crystal, symmetry, system, theory, remark, result
electron-impact ion-pair formation from gas-phase FeBr2(CO)2 producing FeBr2(CO)⁻ and CO⁺, -, -, CCSD(T)//ωB97X-D3(BJ), not checked against measurements; spin-contaminated, thermodynamic threshold energy at 0 K 12.01 eV
BAs, F-43m, "under equibiaxial tensile strain in the (111) plane, relaxed along the normal", r2SCAN, -, B-As bond length (most elongated bond) under a biaxial strain of 22% 2.464 Å; B-As bond length (most elongated bond) under a biaxial strain of 24% 2.501 Å
(2×2)-O_hcp/Ru(0001) at θ_O = 0.25, -, "Cl atom (bonded to Ga; one of 2 alike) of intact adsorbed GaCl3, adsorbed at an areal density of 0.99/nm²", r2SCAN on r2SCAN+rVV10 geometries, "at best metastable, as a reacted form is lower", "net Bader charge of the chlorine atom in the ground state -0.56 e; net Bader charge of the core-ionized chlorine atom, core-hole charge included 0.09 e; Bader electron gain ΔN of the adsorbate in response to core ionization (overestimates the transferred charge) 0.41"
reaction Ta(NH3)Cp2* → Ta(NH2)Cp2* + H* on N-terminated ε-TaN(10-11), -, -, harmonic transition-state theory on rev-vdW-DF2, this method missed its lab check on barriers, "log10 of the forward rate constant in s⁻¹ at 200 °C 5.9; log10 of the forward rate constant in s⁻¹ at 300 °C 7.0; log10 of the forward rate constant in s⁻¹ at 400 °C 7.9; log10 of the reverse rate constant in s⁻¹ at 300 °C, per site at unit coverages -3.6"
hydroxylated (111) surface of MgO with a bridging OH coverage of 13.1 nm⁻², -, "surface O atom (bonded to H, and to C of the adsorbate; donating an H bond to F; 2.4 Å above the adsorbate-free surface's top heavy atom) beside reacted CF2 (split into CHFO (with OH from the slab, with no bond to the surface) and F (on Mg)), adsorbed at an areal density of 1.09/nm²", r2SCAN ΔSCF on r2SCAN+rVV10 geometries, "its lab check passed, but had no case like this; other products may be lower; less sure, as electrons probably drifted into a level that the hole pulls down", "O 1s BE (vs. E_vac of the adsorbate-free surface, one-point calibration to experiment) 537.81 eV; O 1s relative binding energy (substrate line set to zero) 5.58 eV; final-state contribution to the O 1s core-level shift relative to the substrate peak 1.00 eV"
rutile GeO2 (P42/mnm) with a 6.25% Sn fraction on the Ge sublattice (2.2×10²¹ cm⁻³), -, "neutral dopants arranged periodically, fixed undoped r2SCAN cell, without spin-orbit interaction", LAK on r2SCAN geometries, the same calculation in HSE06 missed its lab check, "calculated bandgap shift upon doping, measured between the host-like band edges 0.155 eV"
3C-SiC, F-43m, "Al on Si's site next to B on Si's site, 3C polytype, charge -1, spin 1/2, about Cs symmetry, nucleus: C with 4 Si at 1.88 to 1.89 Å, 2.97 Å from the atom with the most spin, mean of 2 alike", r2SCAN on HSE06 geometries, in a test radical the isotropic part was over 25% off the all-electron value, isotropic ¹³C hyperfine coupling constant 9.00 MHz; b(¹³C) (where A∥ = a + 2b) 4.50 MHz
the reaction vtms* → Si(CH3)2(CHCH2)* + CH3* on Al/Cu-terminated θ-CuAl2(101), -, "vtms: vinyltrimethylsilane, SiC5H12", RPBE//rev-vdW-DF2, not checked against measurements, ΔE_rxn (species adsorbed separately) 0.37 eV
"atomic Cl adsorbed on PtSi(011) (indexed with b < a < c, Si termination) pre-dosed to 4.4 PF3 per nm²", -, supercell area of 1.58 nm², rev-vdW-DF2, this method missed its lab check on clean surfaces; the layer has a lower arrangement that the search missed; the search may have missed a lower arrangement of the layer, "surface binding energy of the adsorbate, E_b (negative if bound) -3.79 eV"
the gas-phase ligand exchange Pt(MeCp)(CH3)3 + TiCl4 → Pt(MeCp)(CH3)2Cl + Ti(CH3)Cl3, -, -, ωB97X-D3(BJ), -, "Δ_rS(298 K, 1 bar) 15.1 J/(mol K); zero-point energy correction to the reaction enthalpy -4.0 kJ mol⁻¹"
gaseous GeMe3(CF3), -, name: trimethyl(trifluoromethyl)germane, binary-encounter-Bethe (BEB) theory on Hartree-Fock orbitals with an ωB97M-V threshold, not checked against measurements; its ionization threshold is unsure, electron impact energy at maximum σ_ion 86 eV
clean alpha-Al2O3 (1-102), -, "etch step Cl2(g) → Cl (on 1 Al) + Cl (on 1 O) (Cl2 breaking its Cl-Cl bond), cell area 1.22 nm²", transition-state theory on rev-vdW-DF2//r2SCAN+rVV10, not checked against measurements; a lower path may exist, "base-10 logarithm of the reaction rate in s⁻¹ per unoccupied site, starting from the gaseous reactant at 1 Torr and 600 °C 3.8; base-10 logarithm of the first-order rate constant in s⁻¹ for reaction of the adsorbed reactant at 25 °C 4.9; base-10 logarithm of the first-order rate constant in s⁻¹ for reaction of the adsorbed reactant at 250 °C 8.0; base-10 logarithm of the first-order rate constant in s⁻¹ for reaction of the adsorbed reactant at 600 °C 9.6"